## NiAs-type aluminium arsenide [#194]
r2SCAN results
free path beyond which half of the heat is carried at 300 K by the Boltzmann equation in r2SCAN: 7.7 nm
share of the heat-carrying phonons' scattering that is by four-phonon collisions at 300 K by the Boltzmann equation in r2SCAN: 7.0 %

## CF<sub>2</sub>Gd<sub>2</sub> [#164]
r2SCAN results
free path beyond which half of the heat is carried at 300 K by the Boltzmann equation in r2SCAN: 22.3 nm
share of the heat-carrying phonons' scattering that is by four-phonon collisions at 300 K by the Boltzmann equation in r2SCAN: 6.4 %